[revTPSS] tetragonal Pb2TiHfO6 (space group P4/mmm, no. 123): calculated E_g = 2.26 eV
[r2SCAN] hexagonal SnSTe (space group P63mc, no. 186), constrained to the WSTe lattice: calculated E_g = 0.00 eV
[PBE] trigonal ordered Ge0.5Si0.5O2 (space group P-3m1, no. 164): calculated E_g = 3.66 eV
[PBE] monoclinic TaMoPt4Si6 (space group Pm, no. 6), ε_[001] = +0.8%, uniaxial: calculated E_g = 0.00 eV
[LDA] orthorhombic SbOBr (space group Pnma, no. 62): calculated E_g = 2.15 eV
[PBE+D3] orthorhombic BiSbO4 (space group Cmmm, no. 65), ε_[001] = +2.4%, uniaxial: calculated E_g = 0.38 eV
[HSE06] ZnCl2 (space group Ibam): calculated E_g = 5.64 eV
[GW (G₀W₀@PBE)] tetragonal ordered Hf0.25Zr0.75O2 (space group P-4m2, no. 115), ε_[110] = +2.4%, uniaxial: calculated E_g = 5.43 eV
[PW91] CdZrN2 (space group R-3m): calculated E_g = 1.72 eV
[PBE0] YScN2 (space group P4/mmm), +0.8% uniaxial strain along [110]: calculated E_g = 1.70 eV
[HSE03] orthorhombic ordered Sn0.5Ge0.5O2 (space group Cmmm, no. 65), biaxially strained by +2% in the (001) plane: calculated E_g = 2.40 eV
[HSE06] trigonal Cd5ZnS3Se3 (space group P3m1, no. 156): calculated E_g = 1.68 eV